Relaxed structures from a DFT study of these cases:
- Ag on Ru's site in Ru2Al3 (I4/mmm)
- Ag on Al's site in Ru2Al3 (I4/mmm)
- dissolved Ag in Ru2Al3 (I4/mmm)
- Ag migration by the vacancy mechanism in Ru2Al3 (I4/mmm)

They can include metastable forms and reference structures, such as a clean host or a free molecule. Learned potentials proposed many of the starting structures, and made any amorphous part.

The perfect supercell (75 Al and 50 Ru atoms), relaxed in r2SCAN:
125
Lattice="7.6925 -7.6925 -7.1437 7.6925 7.6925 7.1437 -7.6925 -7.6925 7.1437" pbc="T T T"
Ru 6.151 -9.232 -5.631
Ru 6.151 -6.155 -5.631
Ru 9.228 -6.155 -5.631
Al 7.689 -7.693 -4.375
Al 3.074 -12.309 -2.77
Al 3.074 -9.232 -2.77
Al 6.151 -9.232 -2.77
Al 3.074 -6.155 -2.77
Al 6.151 -6.155 -2.77
Al 9.228 -6.155 -2.77
Al 3.074 -3.078 -2.77
Al 6.151 -3.078 -2.77
Al 9.228 -3.078 -2.77
Al 12.305 -3.078 -2.77
Ru 4.612 -10.77 -1.515
Ru 4.612 -7.693 -1.515
Ru 7.689 -7.693 -1.514
Ru 4.612 -4.616 -1.514
Ru 7.689 -4.616 -1.514
Ru 10.766 -4.616 -1.515
Al 3.074 -12.309 -0.001
Al 3.074 -9.232 -0.001
Al 6.151 -9.232 -0.001
Al 3.074 -6.155 -0.001
Al 6.151 -6.155 -0.001
Al 9.228 -6.155 -0.001
Al 3.074 -3.078 -0.001
Al 6.151 -3.078 -0.001
Al 9.228 -3.078 -0.001
Al 12.305 -3.078 -0.001
Al 3.074 -0.001 -0.001
Al 6.151 -0.001 -0.001
Al 9.228 -0.001 -0.001
Al 12.305 -0.001 -0.001
Al 15.382 -0.001 -0.001
Ru -1.542 -10.77 1.513
Ru 1.535 -10.77 1.513
Ru 4.612 -10.77 1.513
Ru -1.542 -7.693 1.513
Ru 1.535 -7.694 1.513
Ru 4.612 -7.693 1.513
Ru 7.689 -7.693 1.513
Ru -1.542 -4.616 1.513
Ru 1.535 -4.616 1.513
Ru 4.612 -4.616 1.513
Ru 7.689 -4.616 1.513
Ru 10.766 -4.616 1.513
Ru 1.535 -1.539 1.513
Ru 4.612 -1.539 1.513
Ru 7.689 -1.539 1.513
Ru 10.766 -1.539 1.513
Ru 4.612 1.538 1.513
Ru 7.689 1.538 1.513
Ru 10.766 1.538 1.513
Al -0.003 -12.309 2.768
Al 3.074 -12.309 2.769
Al -0.003 -9.232 2.768
Al 3.074 -9.232 2.769
Al 6.151 -9.232 2.769
Al -0.003 -6.155 2.768
Al 3.074 -6.155 2.768
Al 6.151 -6.155 2.769
Al 9.228 -6.155 2.769
Al -0.003 -3.078 2.768
Al 3.074 -3.078 2.768
Al 6.151 -3.078 2.769
Al 9.228 -3.078 2.769
Al 12.305 -3.078 2.768
Al 3.074 -0.001 2.768
Al 6.151 -0.001 2.768
Al 9.228 -0.001 2.768
Al 12.305 -0.001 2.768
Al -4.619 -7.693 4.374
Al -1.542 -7.693 4.374
Al 1.535 -7.693 4.374
Al 4.612 -7.693 4.374
Al 7.69 -7.693 4.374
Al -1.542 -4.616 4.374
Al 1.535 -4.616 4.374
Al 4.612 -4.616 4.374
Al 7.689 -4.616 4.374
Al 1.535 -1.539 4.374
Al 4.612 -1.539 4.374
Al 7.689 -1.54 4.374
Al 4.612 1.538 4.374
Al 7.689 1.538 4.374
Al 7.689 4.615 4.374
Ru -3.08 -9.232 5.629
Ru -0.003 -9.232 5.629
Ru 3.074 -9.232 5.629
Ru 6.151 -9.232 5.629
Ru -3.08 -6.155 5.629
Ru -0.003 -6.155 5.629
Ru 3.074 -6.155 5.629
Ru 6.151 -6.155 5.629
Ru 9.228 -6.155 5.629
Ru -0.003 -3.078 5.629
Ru 3.074 -3.078 5.629
Ru 6.151 -3.078 5.629
Ru 9.228 -3.078 5.629
Ru 3.074 -0.001 5.629
Ru 6.151 -0.001 5.629
Ru 9.228 -0.001 5.629
Ru 6.151 3.076 5.629
Ru 9.228 3.076 5.629
Al -1.542 -4.616 7.143
Al 1.536 -4.616 7.143
Al 4.612 -4.616 7.143
Al 7.689 -4.616 7.143
Al 1.535 -1.539 7.143
Al 4.612 -1.539 7.143
Al 7.689 -1.539 7.143
Al 4.612 1.538 7.143
Al 7.69 1.538 7.143
Al 7.689 4.615 7.143
Ru -0.003 -3.078 8.657
Ru 3.074 -3.078 8.657
Ru 3.074 -0.001 8.657
Al -1.542 -4.616 9.912
Al 1.535 -4.616 9.912
Al 4.612 -4.617 9.912
Al 1.535 -1.54 9.912
Al 4.613 -1.539 9.912
Al 4.612 1.537 9.912
Ru 1.535 -1.539 12.773
